Simulation summary

[r2SCAN] BaNbSbO₆ in P312, #149: hole mass (harmonic mean over directions) = 2.021 m_e, shear modulus (Hill average) = 38.02 GPa, Young's modulus (Hill average) = 100.3 GPa, highest zone-centre vibration of the computed cell = 716.6 cm⁻¹, Poisson's ratio (Hill average) = 0.319, longitudinal speed of sound in a polycrystal = 5.231 km/s
[PBEsol] Li₂AlInTe₄ in I4̄, #82: hole mass (harmonic mean over directions) = 0.430 m_e, shear modulus (Hill average) = 11.14 GPa, Young's modulus (Hill average) = 29.53 GPa, highest zone-centre vibration of the computed cell = 334.4 cm⁻¹, energy of mixing from LiInTe2 and LiAlTe2 in the I-42d structure = -0.860 meV/atom, Poisson's ratio (Hill average) = 0.325
[PBEsol+D3(BJ)] InAlGa2O6 in R3 (remark: doubtful): hole mass (harmonic mean over directions) = 1.601 m_e
[PBE] SnGeSi₄O₁₂ in C2, #5 (remark: doubtful): hole mass (harmonic mean over directions) = 3.178 m_e
[PBEsol] Zn₅Se₂Te₃ in R3m, #160: hole mass (harmonic mean over directions) = 0.202 m_e, shear modulus (Hill average) = 25.32 GPa, Young's modulus (Hill average) = 65.89 GPa, elastic constant C11 = 94.57 GPa, elastic constant C12 = 37.90 GPa
[r2SCAN] InGaSeTe in R3m, sheet, 3 layers: hole mass (harmonic mean over directions) = 2.009 m_e
[PBEsol] Ga₃PAsSb in Cm, #8: hole mass (harmonic mean over directions) = 0.074 m_e, shear modulus (Hill average) = 41.03 GPa, Young's modulus (Hill average) = 102.2 GPa
[r2SCAN+D3(BJ)-ATM] Ga₃Al₂P₄As in R3m, #160: hole mass (harmonic mean over directions) = 0.253 m_e
[rVV10] SnBiSbTe₄ in R3̄m, #166 (remark: doubtful: the gap is so narrow that the bands may be inverted): hole mass (harmonic mean over directions) = 0.081 m_e
[GLLB-SC] Ga₂SeS in P3m1, #156, two-dimensional (2D) nanosheet, 2-layer slab: hole mass (harmonic mean over directions) = 3.487 m_e
[r2SCAN+rVV10] SiGeO₄ in P6₃, #173: hole mass (harmonic mean over directions) = 2.165 m_e
[r2SCAN+rVV10] 2H-SnS₂ in P3̄m1, #164, two-dimensional (2D) nanosheet, 1-layer slab: hole mass (harmonic mean over directions) = 0.452 m_e
[r2SCAN] Mg₃Zn₂O₅ in C2/m, #12 (remark: doubtful): hole mass (harmonic mean over directions) = 1.496 m_e
[r2SCAN+D3(BJ)-ATM] MgZn4O5 in Imm2 (remark: doubtful): hole mass (harmonic mean over directions) = 0.712 m_e
[r2SCAN] Hf₂SiGeO₈ in P1̄, #2: hole mass (harmonic mean over directions) = 1.971 m_e
[GLLB-SC] AlSe in C2/m, sheet, 1 layer: hole mass (harmonic mean over directions) = 0.806 m_e
[PBEsol] Y₃ScIn₂N₆ in Pmmm, #47: hole mass (harmonic mean over directions) = 0.259 m_e, shear modulus (Hill average) = 115.7 GPa, Young's modulus (Hill average) = 283.9 GPa, highest zone-centre vibration of the computed cell = 582.2 cm⁻¹, energy of mixing from Sc2InN3 and Y2InN3 in the Pmmm structure = 24.56 meV/atom, Poisson's ratio (Hill average) = 0.227
[PBEsol] PbSbAsO₆ in P312, #149: hole mass (harmonic mean over directions) = 0.665 m_e
[PBE] Zn2SnSiO6 in R3: hole mass (harmonic mean over directions) = 2.134 m_e, energy of mixing from ZnSnO3 and ZnSiO3 in the R-3 structure = 36.70 meV/atom
[LDA] W₂Se₃Te in Pmn2₁, #31, two-dimensional (2D) nanosheet, 2-layer slab: hole mass (harmonic mean over directions) = 0.418 m_e
[r2SCAN+D3(BJ)] WMoSSe₃ in Pmn2₁, #31: hole mass (harmonic mean over directions) = 0.858 m_e, shear modulus (Hill average) = 38.64 GPa, Young's modulus (Hill average) = 93.63 GPa, Poisson's ratio (Hill average) = 0.212
[PBE+D3] K₄NaAgCl₆ in Cmmm, #65 (remark: doubtful): hole mass (harmonic mean over directions) = 1.899 m_e
[optB88-vdW] WMoSe₃Te in Pmc2₁, #26: hole mass (harmonic mean over directions) = 1.058 m_e
[PBE] CdInAlO₄ in R3m, #160: hole mass (harmonic mean over directions) = 2.758 m_e, shear modulus (Hill average) = 38.89 GPa, Young's modulus (Hill average) = 107.4 GPa, elastic constant C11 = 204.0 GPa, elastic constant C12 = 109.6 GPa